{"compound": "Ga2TeS", "system": "neutral S antisite on the Te site (STe) in a sheet, calculated in a cell of 32 atoms", "method": "DFT-LDA", "remark": "doubtful", "E_vac − E_CBM [eV]": 4.6}
{"compound": "Ga2Se5", "space_group": "C2/m", "system": "2D sheet, 1 monolayer", "method": "rev-vdW-DF2", "E_vac − E_CBM [eV]": 4.2}
{"compound": "Al2PAs", "system": "(110)-oriented film, t ≈ 8 Å, outermost As atoms replaced with Sb", "method": "r2SCAN meta-GGA", "E_vac − E_CBM [eV]": 4.2}
{"compound": "InGaSSe2", "space_group": "R3m", "system": "sheet, 2 layers", "method": "HSE06+D3(BJ)", "remark": "doubtful: the run may have ended in a false, metastable or unconverged electronic or spin state", "E_vac − E_CBM [eV]": 3.9}